Calculated properties

La2YLuO6 [P3m1], +1.5% uniaxial strain along [11-20], other dimensions held / PBE / energy relative to the unstrained cell 1.855 meV/atom / uniaxial stress, positive in tension 2.929 GPa
tetragonal ZrTi3O8 [P-4m2], ε_[110] = -0.75%, uniaxial / PBEsol / energy relative to the unstrained cell 0.338 meV/atom / uniaxial stress, positive in tension -1.111 GPa